Calculated properties

Compound, Case, Theory, Remark, "Adsorption energy with surface reaction, referenced to the gas-phase molecule (exothermic negative) [eV]"
SiH2(NHtBu)2 adsorbed on bare Pd(111), "coverage 0.61 per nm², reacted: split into SiC8H20N2 (on Pd) and 2 × H (on Pd), 2 Si-H bonds opened", vdW-DF2, the same calculation in r2SCAN+rVV10 missed its lab check, -2.31
bare m-WO₃(001) with adsorbed HBr, "coverage 0.92 per nm², reacted: split into Br (on W) and H (on O), 1 Br-H bond opened", rev-vdW-DF2//r²SCAN+rVV10, not checked against measurements; other products may be lower, -0.59